Simulation summary

Task: estimate the DFT (r2SCAN) result for a nitrogen dangling bond with three Ga neighbours plus an added H atom, near the interface of a Si3N4 on GaN(1-100) stack (distance from interface 1 into the GaN: 0.8 Å) (remark: one site in one model; the carrier is trapped on other atoms nearby; a lower structure may be missing; not checked against measurements).
Answer: binding energy with respect to atomic H (positive = exothermic binding), q = 0 → 0 4.57 eV, energy released on binding a free H atom when EF lies at the top of the GaN valence band 4.57 eV and binding energy relative to an isolated H atom with the Fermi level at midgap of GaN (positive = bound) 4.57 eV

Q: What does r²SCAN+rVV10 give for the band of the Si-N stretch of NH2 bonded to Si (3 modes per cell) on β-Si3N4(10-10) with surface densities of 4.5 nm⁻² for NH2 and 4.5 nm⁻² for NH (1.3 nm² per periodic cell) (remark: such values missed their lab check in r2SCAN+rVV10)?
A: The harmonic frequency ω of the band's lowest-frequency mode is 846 cm⁻¹ and the harmonic wave number of the uppermost mode in the band is 866 cm⁻¹.

Task: estimate the ωB97M-V/SMD//B3LYP-D4 result for the aqueous reaction Si(CH3)2(CH2Cl)(OSiH3) + HF → SiF(CH3)2(CH2Cl) + SiH3(OH) (undissociated molecules at 1 mol/L in pure water, no explicit solvent) (remark: checked against only a few measurements; the continuum hydrates HF too weakly).
Answer: reaction free energy at 25 °C -31.1 kJ mol⁻¹ and electronic energy of reaction -23.9 kJ mol⁻¹

Q: What does r²SCAN+rVV10 give for the reaction Si-H + HBr → Si-Br + H2 of one molecule with one Si-H bond in a-SiCN:H with 21 at.% H (modeled as Si46N32C26H28) (at a representative 1.49 Å Si–H bond, with the attacked Si coordinated by 1 H, 1 N and 2 C, and the leaving H by 1 Si) (remark: barely checked against measurements; the glass is a bond-switching model; this glass's gap and easiest reactions may be those of defects; probably about 0.2 eV too low, to judge by coupled cluster on molecules)?
A: The transition-state energy relative to the gas-phase molecule and pristine glass is 1.71 eV and the activation energy relative to the molecule's lowest-energy state next to the bond is 0.37 eV.

Task: estimate the HSE06 on r²SCAN geometries result for InGaZnO4 (R3m) with V on 11.1% of the Zn sites (1.4×10²¹ cm⁻³) (crystal with Ga and Zn in separate layers, periodic array of neutral dopants, at the undoped r2SCAN lattice, no spin-orbit coupling) (remark: not checked against measurements).
Answer: mean energy of the majority-spin V d level in the conduction band above the valence band edge 5.82 eV, minimum energy of the spin-majority V d level in the CB, measured from the valence band maximum 5.73 eV, E_top(majority-spin V d, CB) − E_VBM 5.90 eV, fractional occupation of the majority-spin V d level in the CB 0.0 % and V contribution to the V d level in the conduction band, majority-spin channel 73 %

Q: What does spin-polarized r²SCAN+rVV10 on geometries relaxed without spin give for the short-circuited W(110)/Pca2_1-Hf0.5Zr0.5O2(001)/W(110) heterostructure (8 cation planes thick, ordered, bcc W electrode strained to the film, abrupt single-domain, cubic fluorite reference for P, outermost cation plane at the top interface fully replaced by V, 1/2 O excess per outermost cation there, P oriented away from the top interface) (remark: the same calculation in HSE06 missed its lab check; sensitive to spin)?
A: The φBn at the interface where P points from the electrode into the film is 2.49 eV, the electron Schottky barrier height with polarization pointing toward the interface is 2.03 eV, the Schottky barrier for holes ΦBp (P away from the contact) is 2.15 eV and the hole Schottky barrier height with polarization pointing toward the interface is 2.62 eV.

Q: What does LAK on r²SCAN geometries give for BP (F-43m) at a substitutional S doping level of 6.7×10²⁰ cm⁻³ (P-site dopant fraction x = 1.56%) (periodic neutral impurities, r2SCAN lattice of the undoped host, spin-orbit coupling neglected) (remark: not checked against measurements)?
A: The band velocity renormalization v/v_undoped at the Fermi surface (corrected for Brillouin-zone folding) is 0.97, the unfolded-band spectral weight at kF is 93 %, the S-derived fraction of the band at the Fermi level EF is 3.7 % and the band weight on replaced host atom (undoped, at FS) is 1.0 %.

Q: What does hybrid DFT (HSE06) give for the W_In–V_In complex in bixbyite In2O3 (#206) (charge +1, spin 1/2, on the In site with 6 O at a mean 2.18 Å and the In site with 6 O at a mean 2.19 Å, about C1 symmetry, nucleus: W with 6 O at 1.78 to 2.15 Å, part of the defect, 5.44 Å from the atom with the most spin) (remark: transition-metal guests' couplings missed their lab check; this charge is never the stable one; the PAW potential made test molecules' isotropic parts too large; the isotropic part lacks core polarization; in a test radical the isotropic part was over 25% off the all-electron value)?
A: The isotropic hyperfine parameter a for ¹⁸³W is -0.01 MHz.

Q: What does DFT (PBEsol) give for the band of the antisymmetric C-H stretch of CH3 bonded to three Mo (one mode per cell) at the reacting site after the step AlMe2(OiPr) → AlMe(OiPr)* + Me* on bare (110)-oriented Mo (1.1 nm² per periodic cell) (remark: not checked against measurements; the product may have lower forms)?
A: The per-cell infrared absorption intensity for light polarized normal to the surface is 0.0 km/mol.

Task: estimate the r²SCAN molecular dynamics result for one impact of a neutral 25 eV Ar atom on W(110) with 7.1 nm⁻² of Cl added to the clean surface (incident along the normal, aimed at a point 0.1 Å from the highest atom, which is Cl, on a line that passes 0.08 Å from Cl 1.9 Å above the top and 1.30 Å from W 0.1 Å below the top, slab at 0 K) (remark: not checked against measurements; one trajectory, not a mean).
Answer: number of unrestored bonds in the slab between the remaining atoms, after relaxing 7 and new-bond count of the slab between retained atoms, after relaxing 3

Task: estimate the DFT (PBEsol) result for the band of the Si-O stretch of OH bonded to Ru and Si (one mode per cell) at the reacting site after the step O-Ru(C5H5)* + H2O → O-Ru(OH)* + CpH (earlier: RuCp2 binds at O-H and loses Cp as CpH) on hydroxylated α-cristobalite SiO2(101) (single silanols, 4.9 OH/nm²) (1.6 nm² per periodic cell) (remark: such values missed their lab check in r2SCAN+rVV10; the product may have lower forms).
Answer: ν̃_harm 823 cm⁻¹

Q: What does HSE06 on r²SCAN geometries give for an In atom (neighbours O at 1.99, 2.03, 2.10 and 2.12 Å; nearest metal Zn at 2.88 Å; 2.44 Å from the defect) at an O vacancy (charge +2; the missing O was bonded to 2 In and 2 Zn; nearest metals In at 2.4 Å, In at 2.7 Å, Zn at 2.7 Å, Zn at 2.7 Å and Zn at 2.7 Å) in a-InZnO (In:Zn = 1:1) (remark: such values missed their lab check, which had only other elements; a learned potential made the glass)?
A: The C_Q(¹¹⁵In) is -403 MHz and the asymmetry parameter of the nuclear quadrupole interaction is 0.42.

Task: estimate the LAK on r²SCAN geometries result for an H atom (of a hydroxyl; nearest O at 0.985 and 1.80 Å; its O has Zn at 1.94 Å (which has 4 O), Zn at 2.07 Å (4 O), In at 2.30 Å (6 O)) at an O vacancy holding two H (charge +2; as one H on metal and a hydroxyl; the missing O was bonded to 2 In and 2 Zn; nearest metals Zn at 1.9 Å, In at 2.2 Å, In at 2.5 Å, Zn at 2.6 Å and Ga at 3.3 Å) in amorphous In-Ga-Zn oxide (In:Ga:Zn = 1:1:2) (remark: such values missed their lab check, which had only other elements; a learned potential made the glass).
Answer: ²H C_Q 0.236 MHz and asymmetry parameter of the nuclear quadrupole interaction 0.06

Task: estimate the DFT (r2SCAN) result for HfSi2 (#63) (C49 (axes c < a < b), relaxed uniaxial tension in the [001] direction) (remark: past the first instability in r2SCAN).
Answer: strain energy at 26.2% tensile strain 471.9 meV atom⁻¹

Q: What does hybrid DFT (HSE06) give for a single Ni atom adsorbed on a free-standing 2H-WS2 monolayer at +2% biaxial strain (remark: such sites, shapes and spins missed their lab check)?
A: The net magnetic moment from spin at q = +1 is 1 μ_B, the nearest-neighbour Ni–S distance in charge state +1 is 2.26 angstrom, the vertical height of Ni above the outermost atomic layer of the monolayer, charge state +1 is 1.21 angstrom, the Bader net charge on nickel in charge state +1 is 0.63 e, the net magnetic moment from spin at q = 0 is 0.0 μ_B and the nearest-neighbour Ni–S distance in charge state 0 is 2.13 angstrom.

Task: estimate the RPBE//rev-vdW-DF2 result for the decomposition of surface-bound CO2 to surface-bound CO and O on Ir(211) already carrying 9.1 O adatoms per nm² (slab cell with a surface area of 1.09 nm²) (remark: the layer has a lower arrangement that the search missed; the layer rearranges into a higher form than its reference, and a lower one may exist; the search may have missed a lower arrangement of the layer; the reactant is unbound in this method, so this means little).
Answer: activation energy from the adsorbed reactant 2.13 eV

Task: estimate the hybrid DFT (HSE06) result for a pair made of vanadium replacing silicon and a silicon-site vacancy in 4H-SiC (4H polytype, charge -2, spin 1/2, on the hexagonal site of Si and the quasi-cubic site of Si, about C1 symmetry, nucleus: Si with 4 C at 1.83 to 1.91 Å, 1.83 Å from the atom with the most spin, the lower in isotropic coupling's size of 2 such) (remark: the ground state is unsure; the isotropic part lacks core polarization).
Answer: ²⁹Si a_iso 27.7 MHz and anisotropic part b of the silicon-29 hyperfine interaction (where A∥ = a + 2b) 0.56 MHz

Q: What does PBEsol on r²SCAN geometries give for the Ir_i defect in WC (#187) (remark: not checked against measurements)?
A: The solution energy of Ir relative to bulk Ir is 11.76 eV.

Task: estimate the rev-vdW-DF2 on r²SCAN+rVV10 geometries result for the reaction Ge-Se + NH3 → Ge-NH2 + H-Se of one molecule with one Ge-Se bond in non-crystalline GeSe2 (for one 2.4 Å Ge–Se bond chosen for its low-energy transition state, attacked Ge coordinated by 4 Se, leaving Se by 2 Ge, Ge–Se–Ge angle 79°) (remark: the same calculation in r2SCAN+rVV10 missed its lab check on reaction energies; a learned potential made the glass).
Answer: reaction energy relative to the gas-phase molecule and the pristine glass (negative = exothermic) 0.20 eV

Task: estimate the PBEsol on rescaled r²SCAN geometries result for H trapped at a vacancy of Ti in TiTaN2 (I41/amd) (H next to 1 N, host N displaced off the lattice sites, including the vacancy's formation, H taken from H2 gas, removed Ti referred to the pure element) (remark: not checked against measurements; the real crystal is probably full of vacancies, unlike this ideal one).
Answer: solution energy E_sol excluding zero-point energy 2.92 eV and solution energy with zero-point vibrational energy (ZPVE) evaluated at the r2SCAN level 3.13 eV

Q: What does RPBE on rescaled rev-vdW-DF2 geometries give for Sc in place of one Ti atom 1.3 Å below the Al-terminated γ-TiAl(110) surface (indices of the four-atom cell) (remark: the same calculation in rev-vdW-DF2 missed its lab check on pure metals)?
A: The substitutional energy of Sc at the Ti site (μ_Sc and μ_Ti from the pure solids) is 0.10 eV and the segregation energy relative to the equivalent site 4.2 Å below the surface (negative if this site is favored) is -0.18 eV.

Q: What does HSE06 on r²SCAN geometries give for a Ga atom (neighbours O at 1.87, 1.92, 1.96 and 2.01 Å; nearest metal Zn at 2.76 Å; 2.02 Å from the defect) with the most spin in its sphere at an O vacancy with one H 2.6 Å away (charge 0; as H on metal; the missing O was bonded to 1 Ga and 3 Zn; the metals nearest to the vacant site are Ga at 2.0 Å, Zn at 2.3 Å, Zn at 2.6 Å, Zn at 2.8 Å and Zn at 3.3 Å) in underdense amorphous InGaZnO4 of density 5.53 g/cm³ (remark: not checked against measurements; a learned potential made the glass; the structure isn't a minimum in HSE06; it may ionize in a larger cell; this method's Ga and In couplings were 30 to 70% too small in two measured radicals; the isotropic part lacks core polarization; this form is never the stable one in HSE06)?
A: The A_iso(⁶⁹Ga) is 1492 MHz, the smallest-magnitude principal value of the ⁶⁹Ga hyperfine tensor is 1450 MHz, the intermediate-magnitude principal value of the ⁶⁹Ga hyperfine tensor is 1452 MHz and the largest-magnitude ⁶⁹Ga A-tensor principal component is 1574 MHz.

Task: estimate the r²SCAN+rVV10 on r²SCAN geometries result for an W atom dissolved interstitially in amorphous Si4O5N2 (charge state q = 0, arithmetic mean over cells) (remark: not checked against measurements; a learned potential made the glass; an electronic state is unsure).
Answer: migration energy barrier to a distance of 10 Å, referenced to the lowest site 4.11 eV

Q: What does HISS give for the Ni_Al defect in rhombohedral LaAlO3 (#167) (N↑ − N↓ equivalent to 1 μB at q = 0 and 2 μB at q = -1)?
A: The ΔQ (0/-1) is 2.21 amu^½ Å and the maximum atomic displacement between charge states 0 and -1 is 0.14 angstrom.